Calculated properties

LAK on r2SCAN geometries run on amorphous In-Ga oxide (In:Ga = 1:1), In atom (bonded to 5 O; 2.66 Å from the defect) at interstitial H (charge +1; as a hydroxyl; nearest metals Ga at 2.4 Å, In at 2.6 Å, In at 2.6 Å, In at 2.7 Å and In at 2.9 Å) (remark: such values missed their lab check, which had only other elements; a learned potential made the glass) finished: ¹¹⁵In quadrupole coupling C_Q (eQV_zz/h) = -202 MHz
r²SCAN run on amorphous phase of In-Ga-Zn-O with 3:1:1 cation stoichiometry, In atom (bonded to 5 O; to 6 O without the defect; 2.04 Å from the defect) at an O vacancy (charge 0; the missing O was bonded to 2 In, 1 Ga and 1 Zn; nearest metals Ga at 1.4 Å, In at 2.0 Å, In at 2.2 Å, Zn at 2.6 Å and Ga at 3.2 Å) (remark: such values missed their lab check, which had only other elements; a learned potential made the glass; it may ionize in a larger cell) finished: ¹¹⁵In quadrupole coupling C_Q (eQV_zz/h) = 252 MHz, η_Q = 0.37
HSE06 on r2SCAN geometries run on amorphous phase of In-Ga-Zn-O with 1:1:2 cation stoichiometry, In atom (bonded to 5 O; 3.20 Å from the defect) at an O vacancy holding two H (charge 0; as two H on metals; the missing O was bonded to 1 Ga and 2 Zn; nearest metals Ga at 1.9 Å, Zn at 1.9 Å, Zn at 2.1 Å, Zn at 3.1 Å and Ga at 3.3 Å) (remark: such values missed their lab check, which had only other elements; a learned potential made the glass) finished: ¹¹⁵In quadrupole coupling C_Q (eQV_zz/h) = 127 MHz
LAK on r2SCAN geometries run on amorphous In-Zn oxide (In:Zn = 1:3), In atom (with a share of the trapped electrons; neighbours O at 2.19, 2.21, 2.24 and 2.36 Å; H at 2.32 Å; nearest metal In at 2.88 Å; 2.06 Å from the defect) at an O vacancy holding one H (charge -1; as H on metal; the missing O was bonded to 2 In and 1 Zn; nearest metals Zn at 1.9 Å, In at 2.1 Å, In at 2.2 Å, Zn at 2.6 Å and Zn at 2.9 Å) (remark: such values missed their lab check, which had only other elements; a learned potential made the glass; it may ionize in a larger cell; metals trap two of the electrons, and in HSE06 such forms are almost never as stable as charge +1) finished: ¹¹⁵In quadrupole coupling C_Q (eQV_zz/h) = 239 MHz, η_Q = 0.34
LAK on r2SCAN geometries run on amorphous In-Ga-Zn oxide (In:Ga:Zn = 2:1:3), In atom (bonded to 4 O; 3.44 Å from the defect) at interstitial H (charge -1; as H on metal; nearest metals Zn at 1.9 Å, In at 1.9 Å, Zn at 2.1 Å, Zn at 2.2 Å and In at 3.4 Å) (remark: such values missed their lab check, which had only other elements; a learned potential made the glass; usually not the lowest form at this charge; includes a lasting rearrangement of the glass) finished: ¹¹⁵In quadrupole coupling C_Q (eQV_zz/h) = -281 MHz
LAK on r2SCAN geometries run on amorphous In-Ga-Zn oxide (In:Ga:Zn = 3:2:1), In atom (bonded to 5 O; to 6 O without the defect; 2.19 Å from the defect) at an O vacancy with one H 2.8 Å away (charge -1; as H on metal; the missing O was bonded to 4 In; the metals nearest to the vacant site are In at 1.7 Å, In at 2.0 Å, In at 2.2 Å, In at 2.4 Å and Ga at 3.4 Å) (remark: such values missed their lab check, which had only other elements; a learned potential made the glass; it may ionize in a larger cell; metals trap two of the electrons, and in HSE06 such forms are almost never as stable as charge +1) finished: ¹¹⁵In quadrupole coupling C_Q (eQV_zz/h) = 322 MHz
HSE06 on r2SCAN geometries run on amorphous ternary oxide containing indium and zinc in a mole ratio of 2 to 1, In atom (bonded to 5 O; 2.85 Å from the defect) at interstitial H (charge -1; as H on metal; nearest metals In at 2.0 Å, In at 2.1 Å, In at 2.8 Å, In at 3.0 Å and Zn at 3.0 Å) (remark: such values missed their lab check, which had only other elements; a learned potential made the glass; usually not the lowest form at this charge; includes a lasting rearrangement of the glass) finished: ¹¹⁵In quadrupole coupling C_Q (eQV_zz/h) = 161 MHz
r²SCAN run on amorphous phase of In-Ga-Zn-O with 2:3:1 cation stoichiometry, In atom (bonded to 5 O; 3.33 Å from the defect) at an O vacancy holding one H (charge -1; as H on metal; the missing O was bonded to 2 In and 2 Ga; nearest metals Ga at 1.8 Å, In at 2.4 Å, Ga at 2.5 Å, In at 3.1 Å and In at 3.3 Å) (remark: such values missed their lab check, which had only other elements; a learned potential made the glass; it may ionize in a larger cell; metals trap two of the electrons, and in HSE06 such forms are almost never as stable as charge +1) finished: ¹¹⁵In quadrupole coupling C_Q (eQV_zz/h) = -260 MHz, η_Q = 0.76